Calculated properties

| Crystal | Space group | Theory | Formation energy from the elements [eV per atom] |
|---|---|---|---|
| Sn3Pb3C4Ge2 | #8 | r2SCAN+SOC | 0.89 |
| Zr4PtCu | #65 | HSE | -0.47 |